Computed values

| Compound | Symmetry | System | Method | Remark | Result |
|---|---|---|---|---|---|
| ZnTe | F-43m | Ti on Zn's site, in its lowest form at each charge | HSE06 | not checked against measurements | isotropic elastic dipole in charge state 0 (positive for lattice expansion) 3.3 eV |
| GaAs (gallium(III) arsenide) | - | Moᵢ defect, at the lowest point of the migration energy curve | PBEsol | the same calculation in r2SCAN missed its lab check | isotropic elastic dipole in charge state 0 (positive for lattice expansion) 2.6 eV |
| zinc-blende ZnS | F4̄3m | Co(Zn) defect, most stable geometry for each charge state | DD-r²SCAN | not checked against measurements | isotropic elastic dipole in charge state 0 (positive for lattice expansion) -0.3 eV |
| cubic boron arsenide | F4̄3m | Beᵢ defect, at the lowest point of the migration energy curve | HSE06 | not checked against measurements | isotropic elastic dipole in charge state +2 with the Fermi level at the VBM (positive for lattice expansion) 6.2 eV |
| GaP (gallium(III) phosphide) | - | Au(Ga) defect, most stable geometry for each charge state | HSE06 | not checked against measurements | isotropic elastic dipole in charge state -2 with the Fermi level at the VBM (positive for lattice expansion) 1.9 eV |
| zinc-blende Si₀.₅Ge₀.₅ | F4̄3m | Tc(Si) defect, chemically ordered alloy, most stable configuration at every charge state | DD-r²SCAN | not checked against measurements | isotropic elastic dipole in charge state -1 with the Fermi level at the VBM (positive for lattice expansion) 1.1 eV |
| ZnO (zinc(II) oxide) | - | Hg(Zn) defect, most stable geometry for each charge state | HSE06 | not checked against measurements | isotropic elastic dipole in charge state 0 (positive for lattice expansion) 8.4 eV |
| ZnSe (zinc(II) selenide) | - | Fᵢ defect, at the lowest point of the migration energy curve | HSE06 | not checked against measurements | isotropic elastic dipole in charge state -1 with the Fermi level at the VBM (positive for lattice expansion) 2.1 eV |